First-principles data

Crystal  System  Theory  Result
intermediate in the aqueous cleavage of the Si-N bond of Si(CH3)3-NHSiH3 (a cluster model of SiCN) by OH⁻ with N(CH3)4⁺  3 further explicit waters, etchant at 1 mol/L, its parts already together, associative path; at this point: adduct  B3LYP-D4/C-PCM  distance between the central Si and the leaving N 1.925 Å; new-bond length d(Si–O) 2.039 Å; new bond–leaving group bond angle 176 deg
transition state of the gas-phase ligand exchange SiH(N(CH3)2)3 + SiH2Cl2 → SiHCl(N(CH3)2)2 + SiH2ClN(CH3)2  via the spin-singlet route  ωB97X-D3(BJ)  length of the Si-N bond being cleaved 2.14 Å; Mayer bond order (MBO) of the Si–N bond being broken 0.51; length of the Si-Cl bond being cleaved 2.68 Å; Mayer bond order (MBO) of the Si–Cl bond being broken 0.27; forming Si–Cl bond length 2.25 Å; Mayer bond order of the forming Si-Cl bond 0.78
the first transition state in the aqueous cleavage of the Si-N bond of Si(OPO(OH)2)(OH)2-NHSiH3 (a cluster model of nitride in phosphoric acid) by H2F3⁻  3 further explicit waters, etchant at 1 mol/L, associative path; at this point: Si-F forms and H transfer  B3LYP-D4/C-PCM  distance between the central Si and the leaving N 1.855 Å; magnitude of the imaginary wavenumber 162 1/cm; forming Si–F bond distance 2.345 Å; angle between the incoming and leaving groups at the reaction center 175 deg
third intermediate in breaking the Si-N bond of the silicon nitride model cluster SiF₃-NHSiF₃ with H₃PO₄ in water  3 further explicit waters, etchant at 1 mol/L, associative path; at this point: adduct  B3LYP-D4/C-PCM  distance between the central Si and the leaving N 2.002 Å
fourth transition state in the aqueous cleavage of the Si-N bond of SiF3-NHSi(CH3)3 (a cluster model of SiCN) by acid hydrolysis with H3O⁺  3 further explicit waters, etchant at 1 mol/L, associative path; at this point: Si-N breaks and H transfer  B3LYP-D4/C-PCM  distance between the central Si and the leaving N 2.862 Å; magnitude of the imaginary wavenumber 130 1/cm